Computed values

aqueous [Si(C3H2O4)2(OH)2]²⁻, octahedral, singlet, ligand bound by 4 carboxyl O; ligand, in any protonation state: malonate
functional: ωB97M-V/SMD//B3LYP-D4 with no outer waters
smallest Wiberg bond index for carboxy O atoms bound to Si: 0.45
maximum Si–O(carboxyl) Wiberg bond index (WBI): 0.47
Wiberg index W_Si–OH: 0.61